ordered MgS0.25Te0.75 (Cm), (001) in-plane biaxial strain of +2%, no out-of-plane cell relaxation by PBEsol (remark: without LO-TO splitting) → ω_max(Γ) 304 cm⁻¹
MnP-type PdSi (Pnma), -2% (001) biaxial strain by PBEsol (remark: without LO-TO splitting) → ω_max(Γ) 395 cm⁻¹
MgCd3Hg2S6 (P3m1), +1.6% uniaxial deformation along [11-20], cell otherwise fixed by r²SCAN (remark: without LO-TO splitting) → ω_max(Γ) 358 cm⁻¹
LiHTe (Ama2) by PBEsol (remark: without LO-TO splitting) → ω_max(Γ) 1967 cm⁻¹
Nb8Ag (I4/mmm) by PBEsol (remark: without LO-TO splitting) → ω_max(Γ) 227 cm⁻¹
Ba2AlTaO6 (Fm-3m), under 2 GPa pressure by r²SCAN (remark: without LO-TO splitting) → ω_max(Γ) 794 cm⁻¹
Sn6STe5 (P-3m1), -4.5% (10-10) biaxial strain by LDA (remark: doubtful: differences from other cells or methods may come from unequal k-meshes, smearings or other settings; without LO-TO splitting) → ω_max(Γ) 202 cm⁻¹
Sn2GeSe3 (P3m1), -1.6% (11-20) biaxial strain by PBEsol (remark: without LO-TO splitting) → ω_max(Γ) 174 cm⁻¹